DFT results

With r²SCAN+U, we obtain for Mn15O28 in P-1, no. 2 an energy above hull of 65 meV/atom and a density of 4.28 g/cm³.

Calculations on InTaSe2 in P-6m2, no. 187 with r²SCAN yield a nearest neighbours (Ta–Se) of 2.60 Å and a nearest neighbours (In–Se) of 3.38 Å.

With r²SCAN, we obtain for monoclinic LaPt2Ge2 in P2_1/c, no. 14 a bulk modulus of 136 GPa.

Calculations on Mg2IrAg2 in I4/mmm, no. 139 with r²SCAN yield a reflectance (450 nm) of 50 %, a reflectance (550 nm) of 64 %, a reflectance (633 nm) of 72 % and a reflectance (650 nm) of 73 %.

Calculations on ScNbB3 in Cmcm, no. 63 with r²SCAN yield a reflectance (450 nm) of 45 %, a reflectance (550 nm) of 46 %, a reflectance (633 nm) of 46 % and a reflectance (650 nm) of 46 %.

With r²SCAN, we obtain for Zr5ZnAs3 in P6_3/mcm, no. 193 a resistivity times mean free path along worst axis of 28.5 ×10⁻¹⁶ Ω m².

With r²SCAN, we obtain for Sr3Ga2HfO8 in P-3m1, no. 164 a field gradient Vzz (Ga) of -10.9 ×10²¹ V/m², a field gradient's asymmetry (Ga) of 0.00, a quadrupole coupling size (Ga) of 45.1 MHz, a highest NQR line (Ga) of 22.5 MHz, a field gradient Vzz (Hf) of -8.83 ×10²¹ V/m² and a field gradient's asymmetry (Hf) of 0.00.

With r²SCAN, we obtain for Mn2SnS4 in P2/m, no. 10 a states at the Fermi level of 0.20 per eV per atom.